DFT results

| compound | case | functional | remark | transition level above valence band of orthorhombic Hf0.5Zr0.5O2 (+2/+1) [eV] | transition level below conduction band of orthorhombic Hf0.5Zr0.5O2 (+2/+1) [eV] | transition level above valence band of amorphous SiO2 (+2/+1) [eV] | transition level below conduction band of amorphous SiO2 (+2/+1) [eV] |
|---|---|---|---|---|---|---|---|
| O vacancy in the interfacial region of orthorhombic Hf0.5Zr0.5O2(100) on amorphous SiO2 | 1.9 Å from interface 1 in a-SiO2, coordinated by 2 Si | DFT-HSE06 | one site in one model; a metastable level; the defect moves or rebonds away from this site; a nearby site is lower; a lower state of another sort isn't counted; not converged with the cell's size; this method missed its lab check | 3.71 | 1.85 | 4.23 | 3.24 |